First-principles data

compound; space group; system; experiment; functional; remark; result
HfSiC2; P3m1; gallium dopant on a silicon site (GaSi) (site 2 of 2), substituted fraction x = 1/8; -; DFT-PBE; doubtful: the moment doesn't fit the electron count, so bands are partly filled on this k-mesh; "total spin moment per cell 0.793 μB; largest on-site spin moment 0.090 μB"
Sb2SeTe2; R3m; freestanding sheet, 2-layer slab; -; DFT (LDA); doubtful; electron affinity 4.41 eV
β-FeB; Pnma; (001) surface, 8.0 Å film; -; DFT (LDA); -; "DOS near EF (about ±0.2 eV) 0.758 states/eV per atom; spin polarization P close to the Fermi level -48.66 %; largest on-site spin moment 1.805 μB"
(001) rock-salt vanadium monocarbide surface; -; 18.8-Å-thick slab; VC (Fm-3m): work function = 3.85 eV (298 K); DFT (LDA); -; WF 4.63 eV
(010) SnSi4C2Ge3 surface; Cm; 5.5-Å-thick slab; -; DFT-PBEsol; -; surface energy γ 1.24 J/m2
rutile TiO2; P42/mnm; (101) surface, 7.4 Å film; TiO2 (rutile, P42/mnm): mean surface energy = 2.2 J/m² (calorimetry); SevenNet-l3i5 (machine-learned potential); -; surface energy γ 1.02 J/m2
CaMg2Sb2; P-3m1; -; -; GLLB-SC; -; theoretical bandgap energy 1.86 eV
Cd2InVAs4; I-4; gold dopant on a cadmium site (Au_{Cd}) (site 2 of 2), substituted fraction x = 1/8; -; DFT-PBE; -; theoretical energy separation between the highest filled and lowest empty states 0.000 eV
(100) LaCo2Ge2 surface; I4/mmm; 4.0-Å-thick slab; -; DFT-PBEsol; -; theoretical bandgap energy 0.00 eV
Y3In3AlGaN8; Cm; -; -; PET-OMAD-S (machine-learned potential); -; formation energy per atom -0.75 eV per atom
GaAl2N3; Cmc2_1; neutral gallium-on-aluminum antisite defect (GaAl) (site 2 of 2), 48-site supercell, all Δμ = 0 relative to the elemental phases; -; DFT-PBEsol; -; formation enthalpy 1.79 eV
hexagonal diamond (carbon); -; (10-11) surface, slab thickness 16.4 Å, H-passivated; -; DFT (r2SCAN); -; ionisation energy 2.97 eV
(110) chalcopyrite zinc silicon diarsenide surface; I-42d; 5.9-Å-thick slab; -; DFT-PBEsol; -; electron affinity 5.14 eV
ilmenite-type zinc metagermanate; -; B atom occupying a Zn lattice site, substituted fraction x = 1/8; -; DFT-PBE; -; "lattice parameter along the a axis 5.042 Å; cell parameter along the c axis 14.34 Å; average of the 3 shortest interatomic distances from the doping site 1.416 Å; relative change in volume per atom 1.714 %"
Cd6S5Se; Cm; indium dopant on a cadmium site (InCd) (site 1 of 6), substituted fraction x = 1/18; -; DFT (r2SCAN); -; energy of substitution 0.96 eV
TiNb3Ru6Al2; P-3m1; -; -; DFT-PBEsol; without LO-TO splitting; ω_max(Γ) 318 1/cm
SrAgAs; P63/mmc; Pb substituting for Ag, 1 in 8; -; DFT-PBE; doubtful; "total spin moment per cell 0.083 μB; largest on-site spin moment 0.025 μB"
2H-tungsten telluride; -; freestanding sheet, 2-layer slab; -; r2SCAN+rVV10; -; electron affinity 3.71 eV
LiSbO2; P4mm; freestanding sheet, layer number N = 1; -; DFT (LDA); -; directional harmonic mean hole mass ⟨1/mh*⟩⁻¹ 0.727 m_e
SrCdSbF; P4/nmm; -; -; DFT-PBEsol; -; "stiffness matrix element C33 56.26 GPa; stiffness matrix element C44 20.77 GPa"
(111) potassium metal surface; Im-3m; 7.6-Å-thick slab; -; RPBE; -; DOS near EF (about ±0.2 eV) 0.785 states/eV per atom
PbGeSi6C6Sn2; Pm; -; -; DFT-PBE; -; formation energy per atom 0.29 eV per atom
PbSi3C3Sn; P3m1; sheet, 2 layers; -; PW91; doubtful: the k-mesh, or the interpolation on it, may be too coarse; DOS near EF (about ±0.2 eV) 0.211 states/eV per atom
Ga3AlP3As; Cm; (010) surface, 5.9 Å film; -; DFT-PBEsol; -; ionisation energy 5.39 eV
LiInTaNbN4; F222; -; -; WC; -; DOS near EF (about ±0.4 eV) 0.294 states/eV per atom
(010) Al2GeSiO7 surface; Cm; 7.8-Å-thick slab; -; WC; -; theoretical direct gap Eg,dir 3.014 eV
(001) TiNbN2 surface; I4_1/amd; 4.3-Å-thick slab; -; DFT (LDA); -; WF 3.01 eV
KLaTe2; R-3m; neutral tellurium vacancy (VTe), 28-site supercell, all Δμ = 0 relative to the elemental phases; -; SevenNet-0 (machine-learned potential); -; formation enthalpy 2.22 eV
Al2B2N3P; Cm; -; -; DFT-PBEsol; -; min. internuclear distance 1.479 Å
(100) loellingite iron diarsenide surface; -; 15.8-Å-thick slab; -; DFT-PBEsol; doubtful; "avg. NN distance rNN 2.305 Å; slab thickness between the outermost nuclei 15.07 Å; min. internuclear distance 2.245 Å"
CuAl3; Pm-3m; -; -; DFT-PBEsol; -; mean atomic volume 14.7 Å3/atom
Sc3InN4; I4/mmm; -; -; DFT (r2SCAN); -; "theoretical largest spacing between adjacent energy levels near the Fermi level 0.951 eV; theoretical energy separation between the highest filled and lowest empty states 0.951 eV"